Simulation summary

Crystal	System	Functional	Remark	Resistivity at 295 K for a film thickness of 5 nm [uOhm cm]	Resistivity at 295 K for a film thickness of 10 nm [uOhm cm]	Resistivity at 295 K for a film thickness of 20 nm [uOhm cm]
MoPt2-type Pt₂W	single-crystalline, (101) top surface, in-plane current with I ⟂ [010], specularity parameter p = 0 at all surfaces	r²SCAN + a Boltzmann size-effect model	not checked against measurements; its bulk resistivity comes from a calculation that missed its lab check	60.7	47.5	40.9